DFT results

isolated nickel adatom on an unsupported 2H-MoS2 monolayer; r2SCAN+rVV10 (remark: not checked against measurements); formation energy when neutral (from fcc Ni) 1.57 eV
free-standing single layer of 1T-ZrSe2 with one adsorbed oxygen atom; r2SCAN+rVV10 (remark: the same atoms are lower as another defect; a lower state was found; not checked against measurements); formation energy when neutral (from O2 gas) 1.06 eV
interstitial S inside the layer in free-standing monolayer GaS; r2SCAN+rVV10 (remark: not checked against measurements); formation energy when neutral (from α-S) 0.28 eV; formation energy when neutral (Ga-rich) 1.75 eV; formation energy when neutral (S-rich) 0.28 eV
vanadium on W's site in free-standing monolayer WSSe (Janus 2H); r2SCAN+rVV10 (remark: not checked against measurements); formation energy when neutral (from bcc V and bcc W) -0.18 eV